* ZrSnS4 [P2/m], sheet, 2 layers: r2SCAN+rVV10 calculated bandgap energy 0.5 eV
* CdI2-type tin(IV) selenide, 2D sheet, 4-layer stack: PBE+D3 (remark: doubtful: the cell may not be fully relaxed) calculated bandgap energy 0.5 eV [measured: bulk SnSe2 (CdI2 type (C6), P-3m1): band gap = 1.0 eV (indirect)]
* GeSi5 [P3m1], (11-20) slab, 3.9 Å thick hydrogen-passivated film: HSEsol calculated bandgap energy 2.8 eV
* Nb4S5Te3 [Cm]: hybrid DFT (HSE06) calculated bandgap energy 0.0 eV
* As2Se3 [R-3m]: HSE06+D3(BJ) calculated bandgap energy 0.5 eV [measured: As2Se3 (amorphous): optical gap = 1.8 eV (approximate)]
* Si2GeC [P-4m2]: rev-vdW-DF2 calculated bandgap energy 0.0 eV
* Sn2GeSiO8 [C2]: DFT (r2SCAN) calculated bandgap energy 3.4 eV
* Mg2AlTaO6 [Fm-3m]: DFT-PBEsol calculated bandgap energy 1.4 eV
* Cd3SSeTe [Imm2], (010) slab, slab thickness = 8.8 Å: HSE06@PBE calculated bandgap energy 1.8 eV
* Mg3F2Br4 [I4/mmm], (100) slab, slab thickness = 11.6 Å: WC calculated bandgap energy 3.6 eV
* Cu3In2AlO6 [C2/m], (100) slab, slab thickness = 10.1 Å: DFT-PBEsol calculated bandgap energy 0.4 eV
* Be4TeSe3 [P-43m]: PBE+D3(BJ)+SOC calculated bandgap energy 2.0 eV
* MoRu [P-6m2], (11-20) slab, slab thickness = 4.2 Å: DFT (r2SCAN) calculated bandgap energy 0.0 eV [measured: bulk Mo0.5Ru0.5 (alloy): band gap = 0 eV (a metal, no gap)]
* Hf2Au, film, in (001) orientation,, around 12 angstroms thick, outermost hafnium swapped out for manganese: DFT (r2SCAN) calculated bandgap energy 0.0 eV
* GaAl7 [R-3m]: DFT (LDA) calculated bandgap energy 0.0 eV
* Ge2BiSbS5 [Cm]: HSE03 calculated bandgap energy 0.6 eV
* tetragonal strontium molybdate, (001) slab, slab thickness = 9.1 Å: HSE06@PBE calculated bandgap energy 5.5 eV
* Ge3Si [R3m], (11-20) slab, 10.0 Å thick hydrogen-passivated film: HSE06@PBE calculated bandgap energy 1.5 eV
* SnGe [P-6m2], (0001) slab, 7.0 Å thick hydrogen-passivated film: WC calculated bandgap energy 0.0 eV
* ZrTaN2 [C2/m], (010) slab, slab thickness = 7.6 Å: DFT (LDA) calculated bandgap energy 0.0 eV
* Mg3ZnSeS3 [Cm]: HSE06@PBE calculated bandgap energy 3.7 eV
* TiCo [Pm-3m], (110) slab, slab thickness = 4.1 Å: DFT (r2SCAN) (remark: doubtful) calculated bandgap energy 0.0 eV [measured: bulk TiCo (Pm-3m): band gap = 0 eV (a metal, no gap)]
* wurtzite magnesium sulphide, (10-10) slab, slab thickness = 7.0 Å: DFT (LDA) calculated bandgap energy 3.3 eV
* CdZn5O6 [P3m1]: hybrid DFT (HSE06) calculated bandgap energy 1.7 eV